Calculated properties

BaSrHfTiO$_{6}$ (Pmmm, no. 47)
functional: GGA-PBE
enthalpy of formation: -3.20 eV per atom

PbCdSSe (R3m, no. 160)
functional: GGA-PBEsol
enthalpy of formation: -0.40 eV per atom